We ran LAK ΔSCF on r²SCAN geometries on an In atom (neighbours O at 2.13, 2.16, 2.19, 2.22, 2.25 and 2.37 Å; nearest metal In at 3.26 Å; 2.53 Å from the defect) at interstitial H (charge +1; as a hydroxyl; nearest metals In at 2.5 Å, In at 2.7 Å, In at 2.7 Å, In at 2.8 Å and In at 2.9 Å) in amorphous In-Ga mixed oxide with a molar In-to-Ga ratio of 2:1 (remark: not checked against measurements; a learned potential made the glass; without the cell's charged background, about 0.2 eV higher per unit of positive charge) and found that its In 3d core-level binding energy shift relative to the In average in the defect-free film is 0.53 eV.

When an In atom (with a share of the trapped electrons; neighbours O at 2.08, 2.15 and 2.16 Å; nearest metal In at 2.83 Å; 4.87 Å from the defect) at interstitial H (charge -1; as a hydroxyl; nearest metals Zn at 2.4 Å, In at 2.7 Å, In at 2.8 Å, In at 2.8 Å and Ga at 3.4 Å) in amorphous In-Ga-Zn-O (In:Ga:Zn = 4:2:3) is calculated with r²SCAN ΔSCF (remark: not checked against measurements; a learned potential made the glass; it may ionize in a larger cell; metals trap two of the electrons, and in HSE06 such forms are almost never as stable as charge +1; includes a lasting rearrangement of the glass; without the cell's charged background, about 0.2 eV higher per unit of positive charge), the In 3d core-level binding energy shift relative to the In average in the defect-free film is -0.46 eV.

We ran HSE06 ΔSCF on r²SCAN geometries on an In atom (with a share of the trapped electrons; neighbours O at 2.06, 2.15 and 2.15 Å; nearest metal Ga at 2.57 Å; 1.32 Å from the defect) at an O vacancy (charge 0; the missing O was bonded to 1 In and 2 Ga; nearest metals In at 1.3 Å, Ga at 1.6 Å, In at 3.5 Å, Ga at 3.5 Å and Ga at 3.5 Å) in amorphous In-Ga mixed oxide with a molar In-to-Ga ratio of 1:1 (remark: not checked against measurements; a learned potential made the glass; includes a lasting rearrangement of the glass) and found that its In 3d core-level binding energy shift relative to the In average in the defect-free film is -0.05 eV.

When an In atom (neighbours O at 2.07, 2.17, 2.19 and 2.20 Å; H at 1.87 Å; nearest metal In at 3.04 Å; 1.87 Å from the defect) at interstitial H (charge -1; as H on metal; nearest metals In at 1.9 Å, In at 2.0 Å, Zn at 2.7 Å, In at 3.2 Å and In at 3.4 Å) in amorphous In-Zn mixed oxide with a molar In-to-Zn ratio of 5:1 is calculated with HSE06 ΔSCF on r²SCAN geometries (remark: not checked against measurements; a learned potential made the glass; usually not the lowest form at this charge; without the cell's charged background, about 0.2 eV higher per unit of positive charge), the In 3d core-level binding energy shift relative to the In average in the defect-free film is 0.26 eV.

When an In atom (with a share of the trapped electrons; neighbours O at 2.10, 2.16, 2.18 and 2.20 Å; nearest metal Zn at 3.10 Å; 1.94 Å from the defect) at an O vacancy (charge 0; the missing O was bonded to 3 In and 1 Zn; nearest metals Zn at 1.9 Å, In at 1.9 Å, In at 2.1 Å, In at 2.3 Å and Ga at 3.3 Å) in amorphous In-Ga-Zn-O (In:Ga:Zn = 2:1:3) is calculated with r²SCAN ΔSCF (remark: not checked against measurements; a learned potential made the glass), the In 3d core-level binding energy shift relative to the In average in the defect-free film is -0.35 eV.

We ran HSE06 ΔSCF on r²SCAN geometries on an In atom (neighbours O at 2.07, 2.19, 2.24, 2.29, 2.48 and 2.63 Å; H at 1.91 Å; nearest metal Ga at 3.20 Å; 1.91 Å from the defect) at an O vacancy holding one H (charge +1; as H on metal; the missing O was bonded to 3 In and 1 Ga; nearest metals In at 2.3 Å, In at 2.4 Å, Ga at 2.4 Å, In at 2.5 Å and Ga at 2.8 Å) in amorphous In-Ga-Zn-O (In:Ga:Zn = 2:3:1) (remark: not checked against measurements; a learned potential made the glass; without the cell's charged background, about 0.2 eV higher per unit of positive charge) and found that its In 3d core-level binding energy shift relative to the In average in the defect-free film is 0.05 eV.

We ran HSE06 ΔSCF on r²SCAN geometries on the nearest metal to an H on metal at an O vacancy holding two H (charge 0) in amorphous InGaZnO4 generated with a cooling rate of 3 K/ps (remark: not checked against measurements; a learned potential made the glass; some sites include a lasting rearrangement of the glass) and found that its ΔE_B(In 3d) relative to the In average in the defect-free film (mean of 7 sites where the atom is In) is 0.05 eV and its lowest In 3d chemical shift from the mean indium binding energy in the defect-free film (7 sites where the atom is indium) is -0.32 eV.

We ran LAK ΔSCF on r²SCAN geometries on an In atom (with a share of the trapped electrons; neighbours O at 2.11, 2.16, 2.36, 2.38 and 2.50 Å; nearest metal In at 2.90 Å; 2.1 Å from the defect) at an O vacancy (charge 0; the missing O was bonded to 3 In; nearest metals In at 1.7 Å, In at 2.1 Å, In at 2.5 Å, In at 3.1 Å and In at 3.1 Å) in amorphous In-Ga-Zn-O (In:Ga:Zn = 4:1:1) (remark: not checked against measurements; a learned potential made the glass; it may ionize in a larger cell) and found that its In 3d core-level binding energy shift relative to the In average in the defect-free film is -0.25 eV.

We ran r²SCAN ΔSCF on HSE06 geometries on an In atom (bonded to 1 H at 1.80 Å and 4 O at 2.11 to 2.17 Å; bonded to the added H; 1.8 Å into the amorphous InGaZn4O7 from the interface) at an O vacancy with added 2 H (charge +2; 1.4 Å into the amorphous InGaZn4O7 from the interface) in a stack of bilayer of a-HfO2 on top of a-InGaZn4O7 (remark: atoms' shifts narrowly missed their lab check; one small model of the interface; includes a wider rearrangement of the stack; atoms move off their sites) and found that its In 3d binding energy shift with respect to the same atom without the defect is 0.03 eV.

When an In atom (neighbours O at 2.05, 2.11, 2.15 and 2.18 Å; H at 1.77 Å; nearest metal Zn at 3.18 Å; 1.77 Å from the defect) at interstitial H (charge -1; as H on metal; nearest metals In at 1.8 Å, In at 2.0 Å, Zn at 2.5 Å, Zn at 2.7 Å and In at 2.9 Å) in amorphous In-Ga-Zn-O (In:Ga:Zn = 5:1:3) is calculated with r²SCAN ΔSCF (remark: not checked against measurements; a learned potential made the glass; usually not the lowest form at this charge; without the cell's charged background, about 0.2 eV higher per unit of positive charge), the In 3d core-level binding energy shift relative to the In average in the defect-free film is -0.49 eV.

We ran r²SCAN ΔSCF on an In atom (neighbours O at 2.12, 2.18, 2.21, 2.23, 2.24 and 2.31 Å; nearest metal Ga at 3.11 Å) in amorphous In-Ga-Zn oxide (In:Ga:Zn = 2:1:2) (defect-free, quenched sample 6) (remark: not checked against measurements; a learned potential made the glass) and found that its In 3d core-level binding energy shift relative to the In average in the defect-free film is 0.15 eV.

We ran HSE06 ΔSCF on r²SCAN geometries on an In atom (with a share of the trapped electrons; neighbours O at 2.22, 2.25, 2.29 and 2.44 Å; nearest metal Ga at 2.60 Å; 2.46 Å from the defect) at an O vacancy holding one H (charge -1; as H on metal; the missing O was bonded to 4 In; nearest metals In at 2.2 Å, In at 2.3 Å, In at 2.5 Å, In at 2.6 Å and Ga at 3.5 Å) in amorphous In-Ga-Zn-O (In:Ga:Zn = 3:1:1) (remark: not checked against measurements; a learned potential made the glass; it may ionize in a larger cell; metals trap two of the electrons, and in HSE06 such forms are almost never as stable as charge +1; without the cell's charged background, about 0.2 eV higher per unit of positive charge) and found that its In 3d core-level binding energy shift relative to the In average in the defect-free film is -0.19 eV.

When an In atom (with a share of the trapped electrons; neighbours O at 2.11, 2.15, 2.17 and 2.32 Å; nearest metal Ga at 2.62 Å; 2.23 Å from the defect) at an O vacancy (charge 0; the missing O was bonded to 2 In and 2 Ga; nearest metals Ga at 1.0 Å, Ga at 2.2 Å, In at 2.2 Å, In at 2.8 Å and Ga at 3.2 Å) in amorphous In-Ga mixed oxide with a molar In-to-Ga ratio of 1:5 is calculated with r²SCAN ΔSCF (remark: not checked against measurements; a learned potential made the glass), the In 3d core-level binding energy shift relative to the In average in the defect-free film is -0.59 eV.

We ran r²SCAN ΔSCF on an In–O defect pair (InGa–ON) in wurtzite gallium(III) nitride [P6_3mc] (charge +1, atom: In with 3 N at 2.08 to 2.09 Å and 1 O at 2.17 Å, part of the defect) (remark: such values missed their lab check, which had only other elements) and found that its In 3d core-level binding energy shift relative to substitutional In on the Ga site in charge state 0 is 0.88 eV, its initial-state component of the In 3d XPS chemical shift, referenced to indium substituting for gallium in the 0 charge state is 0.82 eV and its final-state screening term in ΔE_B(In 3d) relative to In_Ga(q = 0) is 0.06 eV.

When a metal with a share of the trapped electrons at an O vacancy holding one H (charge -1; with two electrons trapped on metals) in amorphous In-Ga-Zn-O (In:Ga:Zn = 5:1:6) is calculated with r²SCAN ΔSCF (remark: not checked against measurements; a learned potential made the glass; without the cell's charged background, about 0.2 eV higher per unit of positive charge; most sites may ionize in a larger cell; some sites aren't minima in HSE06; some sites include a lasting rearrangement of the glass; most sites are probably less stable than at charge +1), the ΔE_B(In 3d) relative to the In average in the defect-free film (mean of 29 sites where the atom is In) is -0.36 eV, the lowest In 3d chemical shift from the mean indium binding energy in the defect-free film (29 sites where the atom is indium) is -0.96 eV, the maximum ΔE_B(In 3d) over 29 In-occupied sites, referenced to the mean for In in the defect-free film is 0.20 eV, the average In 3d binding energy shift of the 10 In atoms coordinated by 3 O, with respect to the In average in the defect-free film is -0.31 eV, the In 3d core-level binding energy shift relative to the In average in the defect-free film, averaged over the 5 sites bonded to 3 O and 1 H is -0.40 eV and the average In 3d binding energy shift of the 11 In atoms coordinated by 4 O, with respect to the In average in the defect-free film is -0.39 eV.

We ran HSE06 ΔSCF on r²SCAN geometries on an In atom (with a share of the trapped electrons; neighbours O at 2.06, 2.09 and 2.15 Å; nearest metal In at 2.92 Å; 1.46 Å from the defect) at an O vacancy (charge 0; the missing O was bonded to 3 In and 1 Ga; nearest metals In at 1.5 Å, Ga at 1.8 Å, In at 2.3 Å, In at 2.4 Å and Zn at 3.0 Å) in amorphous In-Ga-Zn oxide (In:Ga:Zn = 3:1:2) (remark: not checked against measurements; a learned potential made the glass; it may ionize in a larger cell) and found that its In 3d core-level binding energy shift relative to the In average in the defect-free film is -0.25 eV.

When an In–F defect pair (In_Ge–F_i) in germanium-I (at the measured lattice, charge 0, atom: In with 1 F at 2.14 Å and 3 Ge at 2.52 to 2.53 Å, part of the defect) is calculated with PBEsol ΔSCF on r²SCAN geometries (remark: such values missed their lab check, which had only other elements; one k-point can split like atoms by about 0.3 eV), the In 3d core-level binding energy shift relative to substitutional In on the Ge site in charge state -1 is 0.55 eV.

When an In atom (with a share of the trapped electrons; neighbours O at 2.17, 2.19, 2.26, 2.29 and 2.35 Å; nearest metal In at 2.95 Å; 2.68 Å from the defect) at interstitial H (charge -1; as a hydroxyl; nearest metals Ga at 2.4 Å, Ga at 2.5 Å, Zn at 2.5 Å, In at 2.7 Å and In at 2.7 Å) in amorphous In-Ga-Zn-O (In:Ga:Zn = 3:2:1) is calculated with r²SCAN ΔSCF (remark: not checked against measurements; a learned potential made the glass; it may ionize in a larger cell; metals trap two of the electrons, and in HSE06 such forms are almost never as stable as charge +1; without the cell's charged background, about 0.2 eV higher per unit of positive charge), the In 3d core-level binding energy shift relative to the In average in the defect-free film is -0.38 eV.

When an In atom (bonded to 5 O at 2.11 to 2.34 Å; 2.8 Å from the defect's centre; 3.4 Å into the amorphous In2O3 from the interface) at an O vacancy with 2 N in place of 2 O beside it (charge +5; spin moment 1 μB; 0.7 Å into the amorphous In2O3 from the interface) in a stack of bilayer of a-HfO2 on top of a-In2O3 is calculated with HSE06 ΔSCF (remark: atoms' shifts narrowly missed their lab check; one small model of the interface; the mean of any spin-split line; includes a wider rearrangement of the stack; an unsure alignment; atoms move off their sites; the defect has rebonded away from its first site), the In 3d binding energy shift with respect to the same atom without the defect is 0.96 eV.

When an In atom (neighbours O at 2.06, 2.09, 2.09, 2.18, 2.40 and 2.53 Å; nearest metal Ga at 2.95 Å; 2.69 Å from the defect) at interstitial H (charge +1; as a hydroxyl; nearest metals Ga at 2.5 Å, In at 2.6 Å, Ga at 2.6 Å, In at 2.7 Å and In at 2.9 Å) in amorphous In-Ga mixed oxide with a molar In-to-Ga ratio of 1:2 is calculated with r²SCAN ΔSCF (remark: not checked against measurements; a learned potential made the glass; without the cell's charged background, about 0.2 eV higher per unit of positive charge), the In 3d core-level binding energy shift relative to the In average in the defect-free film is 0.55 eV.

When the nearest metal to an H on metal at interstitial H (charge -1) in amorphous In-Zn mixed oxide with a molar In-to-Zn ratio of 2:1 is calculated with HSE06 ΔSCF on r²SCAN geometries (remark: not checked against measurements; a learned potential made the glass; without the cell's charged background, about 0.2 eV higher per unit of positive charge; some sites aren't minima in HSE06; some sites include a lasting rearrangement of the glass; most sites probably have a lower form), the ΔE_B(In 3d) relative to the In average in the defect-free film (mean of 17 sites where the atom is In) is -0.09 eV, the lowest In 3d chemical shift from the mean indium binding energy in the defect-free film (17 sites where the atom is indium) is -0.48 eV, the maximum ΔE_B(In 3d) over 17 In-occupied sites, referenced to the mean for In in the defect-free film is 0.28 eV, the In 3d core-level binding energy shift relative to the In average in the defect-free film, averaged over the 3 sites bonded to 4 O and 1 H is 0.02 eV and the In 3d core-level binding energy shift relative to the In average in the defect-free film, averaged over the 14 sites bonded to 5 O and 1 H is -0.11 eV.

We ran r²SCAN ΔSCF on HSE06 geometries on an In atom (bonded to 3 O at 2.11 to 2.25 Å and 1 Ga at 2.64 Å; 3.3 Å from the defect's centre; 6.2 Å into the amorphous InGaZnO4 from the other interface) at an O vacancy with added 2 H (charge +2; 5.1 Å into the amorphous InGaZnO4 from the interface) in a stack of bilayer of a-HfO2 on top of a-InGaZnO4 (remark: atoms' shifts narrowly missed their lab check; one small model of the interface; includes a wider rearrangement of the stack; the passivant doesn't stay bonded at the defect) and found that its In 3d binding energy shift with respect to the same atom without the defect is 0.41 eV.

We ran HSE06 ΔSCF on r²SCAN geometries on an In atom (with a share of the trapped electrons; neighbours O at 2.10, 2.20, 2.27 and 2.29 Å; nearest metal In at 2.83 Å; 3.26 Å from the defect) at interstitial H (charge -1; as a hydroxyl; nearest metals In at 2.6 Å, In at 2.7 Å, In at 2.9 Å, In at 3.2 Å and In at 3.2 Å) in In2O3 with an amorphous structure (remark: not checked against measurements; a learned potential made the glass; metals trap two of the electrons, and in HSE06 such forms are almost never as stable as charge +1; includes a lasting rearrangement of the glass; without the cell's charged background, about 0.2 eV higher per unit of positive charge) and found that its In 3d core-level binding energy shift relative to the In average in the defect-free film is -0.22 eV.

We ran r²SCAN ΔSCF on an In atom (with a share of the trapped electrons; neighbours O at 2.21, 2.24, 2.36 and 2.37 Å; nearest metal In at 3.07 Å; 2.1 Å from the defect) at an O vacancy holding one H (charge -1; as H on metal; the missing O was bonded to 3 In and 1 Zn; nearest metals In at 2.1 Å, Zn at 2.3 Å, In at 2.4 Å, In at 2.4 Å and In at 3.1 Å) in amorphous In-Ga-Zn-O (In:Ga:Zn = 1:3:6) (remark: not checked against measurements; a learned potential made the glass; it may ionize in a larger cell; metals trap two of the electrons, and in HSE06 such forms are almost never as stable as charge +1; without the cell's charged background, about 0.2 eV higher per unit of positive charge) and found that its In 3d core-level binding energy shift relative to the In average in the defect-free film is -0.69 eV.